Calculated properties

monoclinic hafnium(IV) oxide in P21/c, Mg–vacancy defect pair (Mg_Hf–V_O), charge -1, spin 1/2, on the O site with 3 Hf at a mean 2.08 Å, about C1 symmetry, nucleus: O with 3 Hf at 2.05 to 2.11 Å, 2.11 Å from the atom with the most spin by DFT-HSE06 -> smallest-magnitude principal value of the ¹⁷O hyperfine tensor -3.02 MHz, ¹⁷O principal hyperfine coupling constant (middle by magnitude) -3.63 MHz, ¹⁷O principal hyperfine coupling constant (largest in magnitude) -14.0 MHz, core-polarisation term of the isotropic ¹⁷O HFCC 1.40 MHz
alpha-quartz silicon(IV) oxide in P3221, C at the Si position (C_Si), charge -1, spin 1/2, about C1 symmetry, nucleus: O with 1 C at 1.36 Å and 1 Si at 1.63 Å, 1.36 Å from the atom with the most spin, the lower in isotropic coupling's size of 2 such by DFT-HSE06 (remark: this charge is never the stable one) -> smallest-magnitude principal value of the ¹⁷O hyperfine tensor 12.0 MHz, ¹⁷O principal hyperfine coupling constant (middle by magnitude) 12.7 MHz, ¹⁷O principal hyperfine coupling constant (largest in magnitude) -42.4 MHz, core-polarisation term of the isotropic ¹⁷O HFCC 13.5 MHz
monoclinic gallium sesquioxide, Mg–H defect pair (Mg_Ga–H_i), charge +1, spin 1/2, on the Ga site with 6 O at a mean 2.00 Å, about C1 symmetry, nucleus: O with 3 Ga at 1.84 to 1.97 Å, 3.04 Å from the atom with the most spin by DFT-HSE06 -> smallest-magnitude principal value of the ¹⁷O hyperfine tensor 0.05 MHz, ¹⁷O principal hyperfine coupling constant (middle by magnitude) 0.16 MHz, ¹⁷O principal hyperfine coupling constant (largest in magnitude) -12.1 MHz, core-polarisation term of the isotropic ¹⁷O HFCC 3.20 MHz
alpha-aluminum(III) oxide in R-3c, Ge–H defect pair (Ge_Al–H_i), charge -1, spin 1/2, about C3 symmetry, nucleus: O with 4 Al at 1.88 to 1.99 Å and 1 H at 2.05 Å, 3.1 Å from the atom with the most spin, mean of 3 alike by DFT-HSE06 -> smallest-magnitude principal value of the ¹⁷O hyperfine tensor -5.00 MHz, ¹⁷O principal hyperfine coupling constant (middle by magnitude) -5.10 MHz, ¹⁷O principal hyperfine coupling constant (largest in magnitude) -9.75 MHz, core-polarisation term of the isotropic ¹⁷O HFCC 1.10 MHz
cubic yttrium sesquioxide, O monovacancy (V_O), charge +1, spin 1/2, about C1 symmetry, nucleus: O with 4 Y at 2.24 to 2.34 Å, 4.54 Å from the atom with the most spin by DFT-HSE06 -> smallest-magnitude principal value of the ¹⁷O hyperfine tensor -5.80 MHz, ¹⁷O principal hyperfine coupling constant (middle by magnitude) -5.94 MHz, ¹⁷O principal hyperfine coupling constant (largest in magnitude) -12.5 MHz, core-polarisation term of the isotropic ¹⁷O HFCC 1.45 MHz
wurtzite ZnO in P63mc, N on O's site next to a vacancy of Zn, charge -2, spin 1/2, about Cs symmetry, nucleus: O with 3 Zn at 1.88 to 1.89 Å, 3.6 Å from the atom with the most spin, mean of 2 alike by DFT-HSE06 -> smallest-magnitude principal value of the ¹⁷O hyperfine tensor -0.63 MHz, ¹⁷O principal hyperfine coupling constant (middle by magnitude) -0.64 MHz, ¹⁷O principal hyperfine coupling constant (largest in magnitude) -3.04 MHz, core-polarisation term of the isotropic ¹⁷O HFCC 0.50 MHz
indium gallium zinc oxide in P2/m, Sn–vacancy defect pair (Sn_In–V_Ga), Ga and Zn ordered in rows, charge -1, spin 1/2, on the In site with 6 O at a mean 2.19 Å, about C1 symmetry, nucleus: O with 2 Zn at 1.97 to 1.98 Å and 1 Ga at 2.14 Å, with the most spin by DFT-HSE06 -> smallest-magnitude principal value of the ¹⁷O hyperfine tensor 78.1 MHz, ¹⁷O principal hyperfine coupling constant (middle by magnitude) 78.7 MHz, ¹⁷O principal hyperfine coupling constant (largest in magnitude) -308 MHz, core-polarisation term of the isotropic ¹⁷O HFCC 110 MHz
monoclinic zirconium(IV) oxide, Al at the Zr position (Al_Zr), charge 0, spin 1/2, about C1 symmetry, nucleus: O with 3 Zr at 2.05 to 2.20 Å, 2.77 Å from the atom with the most spin by DFT-HSE06 (remark: a lower, rearranged state exists) -> smallest-magnitude principal value of the ¹⁷O hyperfine tensor -1.47 MHz, ¹⁷O principal hyperfine coupling constant (middle by magnitude) -1.78 MHz, ¹⁷O principal hyperfine coupling constant (largest in magnitude) -21.5 MHz, core-polarisation term of the isotropic ¹⁷O HFCC 5.46 MHz
bixbyite In2O3 in Ia-3, Cu on In's site, charge +1, spin 3/2, on the In site with 6 O at a mean 2.18 Å, about C1 symmetry, nucleus: O with 1 Cu at 2.07 Å and 3 In at 2.18 to 2.26 Å, 2.07 Å from the atom with the most spin by DFT-HSE06 (remark: the ground state is unsure) -> smallest-magnitude principal value of the ¹⁷O hyperfine tensor -4.15 MHz, ¹⁷O principal hyperfine coupling constant (middle by magnitude) -14.1 MHz, ¹⁷O principal hyperfine coupling constant (largest in magnitude) -33.6 MHz, core-polarisation term of the isotropic ¹⁷O HFCC 11.0 MHz
hafnium(IV) silicate in I41/amd, Si monovacancy (V_Si), charge -1, spin 1/2, about C1 symmetry, nucleus: O with 1 O at 1.31 Å, part of the defect and with the most spin by DFT-HSE06 -> smallest-magnitude principal value of the ¹⁷O hyperfine tensor 55.7 MHz, ¹⁷O principal hyperfine coupling constant (middle by magnitude) 57.5 MHz, ¹⁷O principal hyperfine coupling constant (largest in magnitude) -294 MHz, core-polarisation term of the isotropic ¹⁷O HFCC 97.4 MHz
ordered Hf0.5Zr0.5O2 in Pc, Ge at the Hf position (Ge_Hf), polar orthorhombic phase, Hf and Zr in alternate (001) planes, charge +1, spin 1/2, about C1 symmetry, nucleus: O with 1 Ge at 1.98 Å, 1 Hf at 2.09 Å and 1 Zr at 2.24 Å, 2.32 Å from the atom with the most spin by DFT-HSE06 -> smallest-magnitude principal value of the ¹⁷O hyperfine tensor -0.75 MHz, ¹⁷O principal hyperfine coupling constant (middle by magnitude) -1.47 MHz, ¹⁷O principal hyperfine coupling constant (largest in magnitude) -130 MHz, core-polarisation term of the isotropic ¹⁷O HFCC 36.5 MHz
4H-carborundum, As–O defect pair (As_Si–O_C), 4H polytype, charge +2, spin 1/2, on the hexagonal site of C and the quasi-cubic site of Si, about Cs symmetry, nucleus: O with 3 Si at 1.84 to 1.85 Å, part of the defect, 2.56 Å from the atom with the most spin by DFT-HSE06 -> smallest-magnitude principal value of the ¹⁷O hyperfine tensor -94.0 MHz, ¹⁷O principal hyperfine coupling constant (middle by magnitude) -94.0 MHz, ¹⁷O principal hyperfine coupling constant (largest in magnitude) -136 MHz, core-polarisation term of the isotropic ¹⁷O HFCC 10.4 MHz